Simulation summary

ScNiAl4 in P21/m by DFT-r2SCAN → density of states N(E) averaged over approximately E$_{F}$ ± 0.4 eV 0.302 states/eV per atom
YNiZn3 in P21/m, (001) surface, 13.0 Å film by vdW-DF → electron work function 2.70 eV
monoclinic CuGaMg$_{4}$ in C2/c, no. 15 by DFT-PBEsol (remark: without LO-TO splitting) → top zone-centre optical mode 300 1/cm
MgSc2Hf in R-3m, neutral Sc-on-Hf antisite, 36-atom cell, from the pure elements by PET-MAD-S 1.6 (machine-learned potential) → energy of formation 0.14 eV
MoP2 in Cmc21, Cr substituting for Mo, 1 in 12 by DFT-r2SCAN → density of states N(E) averaged over approximately E$_{F}$ ± 0.4 eV 0.172 states/eV per atom
cubic CoFeMnV in F-43m, no. 216, Vac$_\text{Co}^{×}$ center, cell size N$_{atoms}$ = 32 by DFT-r2SCAN (remark: doubtful) → density of states N(E) averaged over approximately E$_{F}$ ± 0.4 eV 0.378 states/eV per atom, spin polarization around the Fermi energy 21.69 %, total spin moment m$_{s}$ of the cell 37.01 μB, maximum site-projected spin moment 3.212 μB
orthorhombic AlLa$_{3}$O in Cmcm, no. 63, Zr$_\text{La}$ center (15-fold site), on 1 of 18 sublattice sites by TM (remark: doubtful: it includes the strain energy of another functional's geometry) → ΔE$_{sub}$ 0.41 eV
monoclinic ordered Sn$_{0.375}$Ge$_{0.375}$Si$_{0.25}$ in Pm, no. 6, In$_\text{Sn}$ center (next to 3 Ge and 1 Sn), on 1 of 12 sublattice sites by DFT (LDA) → density of states N(E) averaged over approximately E$_{F}$ ± 0.4 eV 0.145 states/eV per atom